formula	space group	functional	result
Al2 Pd3	I4/mmm	r2SCAN	V_zz(Al) 0.46 ×10²¹ V/m²; Al-site field-gradient asymmetry parameter 0.00; abs(C_Q) for Al 1.62 MHz; highest nuclear quadrupole resonance frequency of aluminum 0.485 MHz
Cu8 Ge3	C2/m	r2SCAN	real part of the dielectric function at 633 nm -16; optical dielectric constant (imaginary part, 633 nm) 13
Cu1 Ga1 Zn1	Pnma	r2SCAN	V_zz(Cu) -1.17 ×10²¹ V/m²; Cu-site field-gradient asymmetry parameter 0.77; abs(C_Q) for Cu 6.22 MHz; highest nuclear quadrupole resonance frequency of copper 3.40 MHz; V_zz(Zn) -5.17 ×10²¹ V/m²; Zn-site field-gradient asymmetry parameter 0.36
La1 Nb1 O6 Ti1	Pna21	HSE06	computed lowest direct bandgap 4.45 eV; computed energy gap including spin-orbit interaction 4.44 eV
CaSnO2S	P4mm	r2SCAN	electron DOS effective mass 0.21 m_e; effective density of states in the conduction band at room temperature 2.3e+18 per cm³; ΔE to next CB 3.83 eV; effective mass of holes 1.3 m_e; valence band DOS mass 4.9 m_e; effective valence band density of states (300 K) 2.7e+20 per cm³
B20-type manganese monogermanide	-	r2SCAN	cell volume per atom 14.3 Å3/atom
Pt3 Rh1 Sc3	R-3	r2SCAN	cell volume per atom 17.1 Å3/atom
Pt1 Ti1 Zn1	Cmcm	r2SCAN	stiffness matrix element C11 295 GPa; stiffness matrix element C12 131 GPa; stiffness matrix element C13 122 GPa; stiffness matrix element C22 210 GPa; stiffness matrix element C23 145 GPa; stiffness matrix element C33 261 GPa
C8H18Cl6N10P6	P-1	r2SCAN+rVV10	average Bader volume of C 8.2 Å3; average Bader volume of H 6.3 Å3; average Bader volume of P 4.0 Å3; average Bader volume of N 15.9 Å3; average Bader volume of Cl 30.7 Å3
Bi1 Ca1 Pd1	Pnma	r2SCAN	colour parameter L* 68; CIELAB a* -3; b* value -5; CIE 1976 a,b chroma 6
Nb1 Pd1 Se5	Cmcm	r2SCAN+rVV10	Pd-4d N(E_F) per eV per Pd atom 0.13; Nb-4d N(E_F) per eV per Nb atom 0.091; Se-4p N(E_F) per eV per Se atom 0.23
Ga1 Rh1 Sn1	F-43m	r2SCAN	plasma energy ħω_p 7.53 eV; rms band velocity at the Fermi level 9.11 ×10⁵ m/s; ρλ 8.11 ×10⁻¹⁶ Ω m²
Na1 Sr2	I4/mmm	r2SCAN	V_zz(Na) -0.12 ×10²¹ V/m²; Na-site field-gradient asymmetry parameter 0.00; abs(C_Q) for Na 0.296 MHz; highest nuclear quadrupole resonance frequency of sodium 0.148 MHz; V_zz(Sr) -0.13 ×10²¹ V/m²; Sr-site field-gradient asymmetry parameter 0.00
Pd8Cu2Ge	C2/m	r2SCAN	N(E_F) 0.66 per eV per atom
O8 P2 Pt1 Sr1	C2/m	r2SCAN	electron effective mass m* 2.00 m_e
TaNbW4	P-3m1	r2SCAN	G 110 GPa; Young's modulus (Y) 291 GPa; Poisson's ratio σ 0.32; mass density 17 g cm⁻³; bulk modulus of elasticity 274 GPa; universal anisotropy index A^U 0.16
La2PtAu	Pmc21	r2SCAN	mean Bader effective charge Q_B of La 1.48 e; mean Bader effective charge Q_B of Pt -1.60 e; mean Bader effective charge Q_B of Au -1.37 e
Rh4 Sc3 Sn1	R-3m	r2SCAN	real part of the dielectric function at 633 nm 0.87; optical dielectric constant (imaginary part, 633 nm) 13
Cu2MgSiTe3S	Cm	r2SCAN+rVV10	G 24.2 GPa; Young's modulus (Y) 64.1 GPa; Poisson's ratio σ 0.32; mass density 4.96 g cm⁻³; bulk modulus of elasticity 60.1 GPa; universal anisotropy index A^U 0.82
Cl6 Ge1 Na2 Sn1	R3	r2SCAN+rVV10	computed lowest direct bandgap 3.86 eV; computed energy gap including spin-orbit interaction 3.72 eV
Bi5 Pt1	Cm	r2SCAN+rVV10	plasma energy ħω_p 3.88 eV; rms band velocity at the Fermi level 7.02 ×10⁵ m/s; ρλ 23.9 ×10⁻¹⁶ Ω m²; smallest principal plasma frequency 3.03 eV; largest principal value of ω_p 4.88 eV; resistivity × MFP along the best axis 15.6 ×10⁻¹⁶ Ω m²
As1 Nb9 O25	C2	r2SCAN	b-axis hole mass m_h,b 3.5 m_e; valence-band hole effective mass at an angle of 3° to c 10 m_e; m_h* (3° from a*) 11 m_e
C7H8ClCuN3O2	P-1	r2SCAN+rVV10	total magnetic moment per atom 0.00 μ_B/atom
Br1 Cu1 H6 N2	C2/c	r2SCAN+rVV10	number of electrons in occupied 4p states per Br atom 5.7; barycentre of the filled part of the Br 4p band referenced to the valence band edge E_v -2.69 eV